{"formula": "single-layer α-In2Se3-structured In2SSe2 with atomic planes S/In/Se/In/Se from the bottom up", "case": "AbBaC polar variant, separately relaxed lattice constant, reference polar form with tetrahedral metal at the bottom", "xc": "PBEsol", "remark": "not checked against measurements", "energy difference ΔE with respect to the polar phase [meV per 5-atom cell]": 4.89}
{"formula": "single-layer α-In2Se3-structured Al2SSe2 with atomic planes S/Al/Se/Al/Se from the bottom up", "case": "vs. polar structure (tetrahedral metal below), AbCaB phase with octahedral metals and centred middle anion, lattice fixed to that of the polar structure", "xc": "LDA", "remark": "not checked against measurements", "energy difference ΔE with respect to the polar phase [meV per 5-atom cell]": 55.10}
{"formula": "2D α-In2Se3-like AlInSe2Te with the bottom-to-top atomic sequence Se-Al-Te-In-Se", "case": "the polar form is the one with its fourfold metal below, in a form with sixfold metals and the middle anion off-centre, on its own relaxed lattice", "xc": "r²SCAN+rVV10", "remark": "not checked against measurements", "energy difference ΔE with respect to the polar phase [meV per 5-atom cell]": -37.83}
{"formula": "an α-In2Se3-type monolayer of AlGaTe3 (Te-Al-Te-Ga-Te from the bottom)", "case": "the polar form is the one with its fourfold metal below, in a form with sixfold metals and the middle anion off-centre, on the polar form's lattice", "xc": "PBEsol", "remark": "not checked against measurements; rough, as the gap is nearly or fully closed; the gap closes away from the polar form, so it's sensitive to the k-mesh; the polar form is unstable", "energy difference ΔE with respect to the polar phase [meV per 5-atom cell]": -107.77}
{"formula": "monolayer of Al2S2Se adopting the α-In2Se3 structure, layer sequence Se–Al–S–Al–S from top to bottom", "case": "vs. polar structure (tetrahedral metal below), AbCaB phase with octahedral metals and centred middle anion, lattice fixed to that of the polar structure", "xc": "r²SCAN+rVV10", "remark": "not checked against measurements", "energy difference ΔE with respect to the polar phase [meV per 5-atom cell]": 379.06}
{"formula": "an α-In2Se3-type monolayer of Ga2Se3", "case": "at -1% biaxial strain, in a form with both metals fourfold, on the polar form's lattice", "xc": "r²SCAN+rVV10", "remark": "not checked against measurements", "energy difference ΔE with respect to the polar phase [meV per 5-atom cell]": 53.34}